Computed values

LuSi2TaO8 in I-4m2, on the lattice of LaSi2TaO8 / HSE06+BSE (remark: doubtful) / binding energy of the lowest direct exciton: 0.793 eV / energy of the lowest bright exciton: 4.017 eV / refractive index at 589 nm with excitons: 2.078
W3Zn2CdAl6 in Fmmm, no. 69 / optB88-vdW / volume: 15.6 Å³ per atom